DFT results

Tl4PbSe3 (space group I4/mcm) was studied in r²SCAN+rVV10, where its shear modulus equals 18 GPa and its elastic modulus equals 48 GPa.

AgInSnS4 (space group Imma) was studied in HSE06, where its theoretical minimum direct band gap equals 1.62 eV and its theoretical band gap with SOC equals 1.49 eV.

a (111)-oriented Rh2Pt5 surface (space group C2/m) was studied in r2SCAN, where its work function φ equals 5.17 eV.

Within r²SCAN+rVV10, a (320)-oriented SiAs4S8 surface (space group F-43m) is found to have a surface formation energy of 0.27 J/m2.

Within r2SCAN, La3Au4Al4 (space group Immm) is found to have a magnetization M of 0.00 μB per atom.

calcite-type scandium borate was studied in r²SCAN+U, where its calculated density equals 3.44 g/cm3 and its formation energy with respect to competing phases equals -18 meV per atom. In experiments on ScBO3 (R-3c), the density is 3.47 g/cm³ (calcite, X-ray).

Within r2SCAN, Zr4Co (space group I4/mmm) is found to have a largest local moment of 1.54 μ_B, a magnetization of 0.00 T, an absolute spin polarisation at the Fermi level of 0.00 % and an energy gain of the FM state over the most stable alternative spin configuration of -12 meV per magnetic atom.

Pt3Ga5Ge (space group C2/c) was studied in r2SCAN, where its heat of formation equals -0.58 eV atom⁻¹.

La6Ge2AsTe3 (space group C2/m) was studied in r²SCAN+rVV10, where its calculated density equals 6.18 g/cm3, its formation energy with respect to competing phases equals 0 meV per atom, its E_coh equals 5.32 eV atom⁻¹ and its Fermi-level density of states equals 0.23 per eV per atom.

Within r2SCAN, lead diselenide (PbSe2) (space group I4/mcm) is found to have a proportion of the equilibrium crystal habit covered by {001} faces of 0.0 %.

NaZnAs (space group P4/nmm) was studied in HSE06, where its heat of formation equals -0.51 eV atom⁻¹.

A neutral oxygen vacancy (V(O)) in Mn2FeCr3O8 (space group R-3m) (O-rich limit) was studied in r²SCAN+U, where its E_f equals 5.35 eV.

Within r2SCAN, Ag16Cd7CrSi8O32 (space group C2) is found to have a bulk elastic modulus of 82 GPa.

Within r2SCAN, keutschite (AgCu2AsS4) is found to have an energy separation to the next conduction band at the CBM of 1.55 eV, a minimum energy spacing between the highest and second-highest valence bands near the band edge of 0.04 eV, a lowest hole effective mass in any crystal direction of 0.48 m₀, a highest hole effective mass in any crystal direction of 0.70 m₀, an energy separation between the VBM and the opposite-spin valence band edge of 0.00 eV and an energy separation to the next band at the valence band maximum of 0.12 eV.

Within r²SCAN+rVV10, a neutral antimony vacancy (V(Sb)) in YSb3Se6 (space group P21/m) (Sb-rich limit) is found to have an E_f of 1.64 eV.

Within r2SCAN, Ni3(O2)4 (space group R-3) is found to have a shear modulus of 82 GPa and an elastic modulus of 207 GPa.

Sc2Ti2O7 (space group C2/m) was studied in r²SCAN+U, where its bulk elastic modulus equals 146 GPa.

a (110)-oriented Sc7In8AlSe16 surface (space group C2/m) was studied in r2SCAN, where its surface formation energy equals 0.33 J/m2.

Within r2SCAN, NiGa7(BF4)8 (space group P1) (remark: the magnetic order is undecided) is found to have a magnetization M of 0.02 μB per atom.

Within HSE06, K2SmF5 (space group Pnma) (remark: 4f levels left out) is found to have a theoretical minimum direct band gap of 9.07 eV.

Ga8Te12Se3 (space group C2/c) was studied in r²SCAN+rVV10, where its bulk elastic modulus equals 28 GPa.

Within DD-r²SCANH with spin-orbit coupling, Sb3TeI4Cl3 (space group P3m1) is found to have a DD-r2SCANH minimum direct gap minus fundamental gap of 0.29 eV.

Within r²SCAN+rVV10, GaAl7Si16O40(O2)4 (space group P1) is found to have a bulk elastic modulus of 57 GPa.

Within r²SCAN+rVV10, KSO2Br (space group Pmmn) is found to have a bulk elastic modulus of 16 GPa.

Within r2SCAN, CoNi7 (space group Fm-3m) is found to have a bulk elastic modulus of 217 GPa.

Ba3V4O13 (space group C2/c) was studied in G0W0 with the Bethe-Salpeter equation (from r²SCAN), where its theoretical G0W0+BSE optical gap equals 3.74 eV, its lowest G₀W₀-BSE excitation energy at Q = 0 equals 3.79 eV and its theoretical excitonic binding energy entering the optical bandgap equals 1.73 eV.

Within r2SCAN, Ni4Al (space group P4/mmm) is found to have a largest local moment of 0.93 μ_B, a magnetization of 0.37 T, an absolute spin polarisation at the Fermi level of 67 % and an energy gain of the FM state over the most stable alternative spin configuration of 24 meV per magnetic atom.

petedunnite (CaZnSi2O6) (space group C2/c) was studied in HSEsol, where its magnetization M equals 0.00 μB per atom.

Sr4Hf3O10 (space group I4/mmm) was studied in G₀W₀@r²SCAN, where its quasi-particle gap from single-shot GW equals 6.01 eV.

Within r²SCAN+U+rVV10, magnesium ferrite (MgFe2O4) (space group Imma) is found to have a heat of formation of -2.11 eV atom⁻¹. When MgFe2O4 (magnesioferrite, cubic, Fd-3m) is measured, the formation enthalpy is -1430 kJ/mol (298 K).

Within r2SCAN, Th2PdZn16 (space group R3m) is found to have a bulk elastic modulus of 106 GPa.

The (0001) surface of PbY4N3 (space group P63/mmc) was studied in r2SCAN, where its surface formation energy equals 1.61 J/m2.